Q: What does G0W0 from r²SCAN give for monoclinic titanium tin oxide TiSn₃O₈ (P2/c)?
A: The calculated difference between the direct and fundamental G0W0 band gaps without excitonic effects is 0.00 eV.

Task: estimate the r²SCAN+rVV10 result for PbSn4O10 (P42/mnm).
Answer: ρ_calc 7.54 g/cm^3, energy above the convex hull of competing phases 7 meV atom⁻¹ and cohesive energy 4.79 eV/atom